Computed values

According to DFT (PBEsol), the band of the bend of OH bonded to Al and In (the higher in wavenumber of 2 such; one mode per cell) at the reacting site before the step O-H* + O-AlCl2* → (O)2AlCl* + HCl (earlier: AlCl3 monomer binds at O-H and loses Cl as HCl) on amorphous InGaZnO4 with a surface OH density of 6.9 nm⁻² (1.2 nm² supercell) (remark: not checked against measurements; one small patch, and a learned potential made the glass; other bonds also changed, which the equation doesn't show) has an infrared intensity (per cell, field normal to the surface) of 6.9 km/mol.

According to r2SCAN+rVV10, the band of the Hf-O stretch of OH bonded to Hf and two La (mixed with the skeletal bend at La bonded to eight O; one mode per cell) at the reacting site after the step O-HfCl3* + H2O → O-HfCl2(OH)* + HCl (earlier: HfCl4 binds at O-H and loses Cl as HCl) on hydroxylated h-La2O3(0001) (10.0 OH nm⁻²) (1.2 nm² supercell) (remark: not checked against measurements; one of several forms of this termination; the product may have lower forms; less sure, as it couples to atoms that were held) has an infrared intensity (per cell, field normal to the surface) of 1.2 km/mol.

At the DFT (PBEsol) level, the band of the Si-O stretch of O bonded to Hf and Si (mixed with the C-C stretch of CH3 bonded to C; the higher in wavenumber of 2 such; one mode per cell) at the reacting site before the step (O)2Hf(NEtMe)2* + H2O → (O)2Hf(NEtMe)(OH)* + HNEtMe (earlier: Hf(NEtMe)4 binds at O-H and loses NEtMe as HNEtMe, then the grafted group loses NEtMe as HNEtMe to another O-H) on amorphous SiO2 with a surface OH density of 4.1 nm⁻² (1.5 nm² supercell) (remark: not checked against measurements; one small patch, and a learned potential made the glass; rough, from few k-points) shows an infrared intensity (per cell, summed over both in-plane directions) of 96 km/mol.

At the DFT (PBEsol) level, the band of the antisymmetric deformation of CH3 bonded to two Mo and Pt (the lower in wavenumber of 2 such; one mode per cell) at the reacting site after the step Pt(MeCp)Me3 → Pt(MeCp)Me2* + Me* on Mo(110) with no preadsorbed species (1.1 nm² supercell) (remark: not checked against measurements; other bonds also changed, which the equation doesn't show; the product may have lower forms) shows an infrared intensity (per cell, field normal to the surface) of 0.8 km/mol.